Task: estimate the r2SCAN result for YCuSnS3 (P2_1/m, monoclinic).
Answer: ω_LO,max 321 cm-1

Q: What does r2SCAN+U and HSE06 give for LiTiSi2O6 (C2/c, monoclinic)?
A: The ω_LO,max is 1184 cm-1.